{"formula": "SiH₂F₂(ads) → SiH₂F(ads) + F(ads) on the Rh(211) surface", "xc": "optB88-vdW//rev-vdW-DF2", "remark": "the same calculation in rev-vdW-DF2 missed its lab check; it probably has a faster way to split; only an estimate, as no saddle converged; a reactant or product has no intact minimum", "transition-state energy relative to the gas-phase reactant [eV]": -0.81}
{"formula": "wurtzite Al0.75Sc0.25N with Ga on 8.33% of the cation sites", "case": "(0001) film at 0% biaxial strain, one quasi-random Al32Sc12Ga4N48 cell", "xc": "LDA", "remark": "the same calculation in r2SCAN+rVV10 missed its lab check", "thickness-mode electromechanical coupling coefficient kt² [%]": 17.1}
{"formula": "Pbca-HfO₂ (antipolar orthorhombic polymorph)", "case": "clamped to the polar phase's (011) plane at +1% biaxial strain, in its own lowest orientation", "xc": "r²SCAN+rVV10", "mean net Bader charge of Hf [e]": 2.73, "mean net Bader charge of O [e]": -1.37}
{"formula": "α-quartz SiO2", "sg": "P3221", "case": "interstitial Cu, in its lowest form at each charge", "xc": "DD-r²SCAN", "remark": "not checked against measurements", "Ω_rel for q = +1 with E_F at the valence-band maximum [Å3]": 8.9, "ΔV_rel (q = +1, E_F = E_C) [Å3]": 29.5, "change in formation energy per unit tensile biaxial strain in the (001) plane for charge state +1 with the Fermi level at the valence band maximum [meV/%]": -47, "rate of change of the formation energy with uniaxial-stress tensile strain along [100], q = +1, Fermi energy at the valence band edge, lowest value over orientations [meV/%]": -30, "maximum strain derivative of the defect formation energy over orientations, uniaxial tension along [100], charge state +1, Fermi level at the VBM [meV/%]": 1}
{"formula": "Si₃N₄", "case": "N PKA, β-Si3N4 structure, off the threefold axes, bonded to 3 Si, 182-atom cell at 0 K, kicked about 3° off [10-10], 74° from pointing at a bonded neighbour, on a line that passes 0.2 Å from the N atom 4.2 Å ahead", "xc": "r²SCAN molecular dynamics", "remark": "not checked against measurements", "stored energy of the relaxed damage for a recoil energy of 20.6 eV [eV]": 10.32}
{"formula": "Ni-doped polar orthorhombic ZrO₂ (Pca2₁) with Ni on 9.38% of cation sites and charge-compensating vacancies on 4.69% of O sites", "case": "stress-free, one quasi-random Zr29Ni3O61 cell", "xc": "r²SCAN+rVV10", "ρ [g/cc]": 5.867, "effective polar phonon wavenumber [cm⁻¹]": 265}
{"formula": "hydrogen loss from adsorbed SiHCl₂ (SiHCl₂* → SiCl₂* + H*) on the Si/Ti-terminated C54-TiSi₂(131) slab with bulk axes a < b < c", "xc": "rev-vdW-DF2", "remark": "the barrier may be too low, as DFT didn't follow the whole path", "r(Si···H) of the scissile bond in the transition structure [Å]": 2.21, "magnitude of the imaginary vibrational wavenumber at the saddle point, slab kept rigid [cm⁻¹]": 626, "Q_ads^TS (Bader, net) [e]": -0.92, "ZPE correction to E_a,fwd [eV]": -0.08}
{"formula": "exchange reaction TiCl₄(g) + SiH(CH₃)₃(g) → TiHCl₃(g) + SiCl(CH₃)₃(g)", "xc": "PW6B95-D3(BJ)//ωB97X-D3(BJ)", "remark": "not checked against measurements", "H(TS) − H(separated reactants) at 298 K on the singlet (S = 0) surface [kJ mol⁻¹]": 92.8}
{"formula": "pristine W(110)", "case": "reaction Ta(NMe2)5 → Ta(NMe2)4* + NMe2* (Ta(NMe2)5 = pentakis(dimethylamido)tantalum) at a full inhibitor layer of bis(dimethylamino)dimethylsilane (bound by SiMe2(NMe2)2 → SiC4H12N* + C2H6N*; 1.3 per nm²), less one molecule per cell,, 1.48 nm² cell", "xc": "r²SCAN+rVV10", "remark": "not checked against measurements", "apparent activation energy relative to the separated reactants [eV]": -0.42, "barrier height measured from the adsorbed state [eV]": 0.81, "ΔE_TS = E_TS(with inhibitor) − E_TS(without inhibitor), best site on each surface [eV]": 2.12, "adsorbed-product state energy with respect to the isolated reactants [eV]": -2.09}
{"formula": "SiH3OC(CH3)(CHC(CH3)(O)) adsorbed on Mo(111)", "xc": "RPBE//rev-vdW-DF2", "remark": "the same calculation in rev-vdW-DF2 missed its lab check on binding energies; a lower, chelated state may have been missed", "ΔG_ads (harmonic approximation, 200 °C, 10 Pa) [eV]": -0.37, "ΔG_ads (harmonic approximation, 300 °C, 10 Pa) [eV]": -0.05, "ΔG_ads (harmonic approximation, 400 °C, 10 Pa) [eV]": 0.26}
{"formula": "LaIr₃", "sg": "R3̄m, No. 166", "case": "r2SCAN structure", "xc": "HSE06 + Boltzmann transport with a constant mean free path", "remark": "not checked against measurements", "[ρ(B) − ρ(0)]/ρ(0) (orbital, B ⊥ J, mean of three axes, Bλ = 100 T nm) [%]": 3.7, "[ρ(B) − ρ(0)]/ρ(0) (orbital, B ⊥ J, mean of three axes, Bλ = 1000 T nm) [%]": 74, "ordinary (orbital) longitudinal magnetoresistance averaged over three axes at a field–mean-free-path product of 100 T nm [%]": 1.8, "ordinary (orbital) longitudinal magnetoresistance averaged over three axes at a field–mean-free-path product of 1000 T nm [%]": 29}
{"formula": "Na + Re system (two neutral atoms in free space)", "case": "lowest electronic state found, head-on collision, by centre-of-mass energy", "xc": "scalar-relativistic PBE0", "remark": "not checked against measurements; lacks spin-orbit coupling, which matters here", "turning-point distance for a collision energy of 1 eV [Å]": 2.185, "turning-point distance for a collision energy of 3 eV [Å]": 1.924, "turning-point distance for a collision energy of 10 eV [Å]": 1.576, "turning-point distance for a collision energy of 30 eV [Å]": 1.285, "turning-point distance for a collision energy of 100 eV [Å]": 0.992}
{"formula": "gas-phase dissociative electron attachment e⁻ + TiCp2Cl2 → TiCp2Cl⁻ + Cl", "xc": "r²SCAN-D4//ωB97X-D3(BJ)", "remark": "not checked against measurements", "reaction threshold energy from thermochemistry at 0 K [eV]": 2.56}
{"formula": "the gas-phase dissociative electron attachment e⁻ + ScH(OMe)2 → ScH(OMe) + OCH3⁻", "xc": "r²SCAN-D4//ωB97X-D3(BJ)", "remark": "not checked against measurements", "reaction threshold energy from thermochemistry at 0 K [eV]": 3.47}
{"formula": "Σ83(119) STGB with tilt axis [11̄0] in fcc Au", "xc": "r²SCAN", "remark": "not checked against measurements; a lower structure may exist; may depend on the cell's size", "ideal fracture energy referenced to plain, relaxed crystal surfaces [J/m^2]": 1.82}
{"formula": "tetragonal (P42/nmc) HfO2 with Sc on 9.38% of the cation sites and P on 9.38% of the cation sites", "case": "stress-free, one quasi-random Hf26Sc3P3O64 cell", "xc": "GGA-PBEsol", "remark": "the same calculation in r2SCAN+rVV10 missed its lab check; the tetragonal cell is distorted, and is tetragonal only on average; the cell is held, and may deform if free", "mean static k value at fixed strain": 34.7, "smallest principal component of the clamped static dielectric tensor": 23.4, "intermediate principal static κ at fixed strain": 33.3, "highest principal static k value at fixed strain": 47.5}
{"formula": "surface reaction Ti(C₂H₅)F₃* + H* → TiF₃* + C₂H₆* on the Al-terminated Al₃Ti(110) surface", "xc": "rev-vdW-DF2", "remark": "this method missed its lab check", "reaction barrier referenced to the separately adsorbed reactants [eV]": 0.76}
{"formula": "OH-terminated wz-CoO(0001), 5.7 bridge-bonded OH per nm², a model for cobalt's native oxide", "case": "reaction pyridine → C5H4N* + H* (by C-H scission), 1.40 nm² cell", "xc": "HSE06-D3(BJ)//r²SCAN+rVV10", "remark": "r2SCAN+rVV10 missed its lab check on barriers; a lower path may exist; other bonds change too", "apparent activation energy relative to the separated reactants [eV]": 0.09}
{"formula": "electron-impact ion-pair formation from gas-phase (SiCl₃)₂O giving rearranged SiCl₃OSiCl₂⁺ and Cl⁻", "case": "parent molecule: hexachlorodisiloxane", "xc": "PBE0-D3(BJ)//ωB97X-D3(BJ)", "remark": "not checked against measurements", "reaction threshold energy from thermochemistry at 0 K [eV]": 8.35}
{"formula": "gas-phase reaction SiI3N(CH3)2 → SiIN(CH3)2 + I2", "xc": "transition-state theory on CCSD(T)//PBE0-D3(BJ) with Lindemann falloff", "remark": "the same calculation in ωB97M-V missed its lab check on main-group rates", "log10 k(T, p) in s⁻¹ for T = 300 °C, p = 100 Pa, bath gas N₂": -11.6}
{"formula": "first transition state in the aqueous cleavage of the B-O bond of B(OH)2-OSi(OH)3 (a cluster model of borosilicate glass) by water (helped by acetic acid)", "case": "3 further explicit waters, etchant at 1 mol/L, associative path; at this point: B-O forms", "xc": "ωB97M-V/SMD//B3LYP-D4", "Wiberg bond order (WBO) of the boron–oxygen bond to the leaving group": 0.85, "partial charge on the central B from IAO population analysis [e]": 0.92, "partial charge on the leaving oxygen from intrinsic atomic orbital analysis [e]": -0.88, "Wiberg index for the partially formed B-O bond": 0.28}
{"formula": "CHCC/NiSi(111) with mixed Ni/Si termination", "xc": "optB88-vdW//rev-vdW-DF2", "remark": "the same calculation in rev-vdW-DF2 missed its lab check", "formation energy with CH₄(g) and H₂(g) as reference states [eV]": 4.09}
{"formula": "a-InGaZnO₄ (cooling rate 270 K/ps)", "case": "O atom (bonded to 2 Ga and 1 Zn; 3.44 Å from the defect) at an O vacancy holding two H (charge +2; as one H on metal and a hydroxyl; the missing O was bonded to 2 In, 1 Ga and 1 Zn; nearest metals Ga at 1.7 Å, Zn at 2.2 Å, In at 2.3 Å, In at 2.3 Å and In at 3.7 Å)", "xc": "HSE06 on r²SCAN geometries", "remark": "such values missed their lab check; a learned potential made the glass", "¹⁷O quadrupole coupling C_Q (eQV_zz/h) [MHz]": 5.47}
{"formula": "gaseous NCCHO", "xc": "PBE0-D3(BJ)", "C-N internuclear distance [Å]": 1.15, "C-C distance [Å]": 1.47, "C-H internuclear distance [Å]": 1.10, "C-O internuclear distance [Å]": 1.20}